DFT results

We ran DFT-LDA on the (110) surface of B1 NpSe (6.0 Å thick layer) and found that its net moment is 2.20 μB per atom. We ran GGA-PBEsol on Hf substituting for Ti (Hf_{Ti}) (site 3 of 4) in O3TiV in P1 (site fraction 1/8) (remark: not the ground state; doubtful: the cell isn't fully relaxed) and found that its density of states within about 0.4 eV of the Fermi level is 0.495 states/eV per atom, its spin polarisation near the Fermi level is 14.97 %, its net spin moment of the cell is 8.64 μB and its largest spin moment on one atom is 1.343 μB. We ran TASK on CuRb5Sb2 in R-3m and found that its computed band gap is 2.49 eV. We ran r²SCAN on Pd7Si2Y in I4/mmm and found that its lattice constant a is 4.004 Å and its lattice constant c is 20.02 Å. We ran DFT-LDA on Ba2CaSrTe4 in P2/m and found that its hole mass (harmonic mean over directions) is 0.358 m_e. When a neutral Co vacancy (V_{Co}) (site 1 of 3) in Co3Ni5 in Pmm2 (32-atom simulation cell) is calculated with r²SCAN, the density of states within about 0.4 eV of the Fermi level is 1.052 states/eV per atom, the spin polarisation near the Fermi level is -73.61 % and the largest spin moment on one atom is 2.043 μB. When the (11-20) surface of CrMoCN in P3m1 (8.3 Å film) is calculated with GGA-PBEsol, the mean distance to the nearest neighbour is 1.974 Å, the distance between the film's outermost nuclei is 6.867 Å and the shortest distance between two atoms is 1.846 Å. We ran GGA-PBEsol on Al5Ga2P4Sb3 in R3m and found that its energy of formation is -0.28 eV per atom. When a neutral Ga interstitial (Ga_{i}) in GaRh2SiY in P4/nmm (30-atom simulation cell) is calculated with r2SCAN+SOC, the density of states within about 0.4 eV of the Fermi level is 0.380 states/eV per atom. When the (11-20) surface of NiBiTe in P3m1 (8.0 Å film) is calculated with r2SCAN+rVV10 (remark: doubtful: it includes the strain energy of another functional's geometry), the surface energy is 0.82 J/m². When a neutral Al vacancy (V_{Al}) (site 2 of 2) in Ag2Al in P-62m (27-atom simulation cell) is calculated with r²SCAN, the mean outward shift of the defect site's first shell of neighbours is -0.028 Å and the largest shift of a host atom is 0.126 Å. When the (110) surface of L21 Cu2InZr (9.0 Å thick layer) is calculated with r²SCAN, the density of states within about 0.2 eV of the Fermi level is 0.471 states/eV per atom. We ran r²SCAN on B substituting for C (B_{C}) in CGe3Mo5 in P63/mcm (site fraction 1/4) and found that its lattice constant a is 7.418 Å, its lattice constant c is 5.307 Å, its mean distance from the doped site to its 6 nearest neighbours is 2.186 Å and its change in volume per atom is 0.154 %. We ran r²SCAN on the (010) surface of CoNi3Pt2 in Cm (7.9 Å thick layer) and found that its surface energy is 2.22 J/m². When the (11-20) surface of AgAu in P-6m2 (8.6 Å thick layer) is calculated with r²SCAN, the mean distance to the nearest neighbour is 2.790 Å, the distance between the film's outermost nuclei is 7.165 Å and the shortest distance between two atoms is 2.722 Å. We ran DFT-LDA on the (100) surface of KNi2P2Sb2 in Immm (15.7 Å thick layer) and found that its work function is 4.11 eV.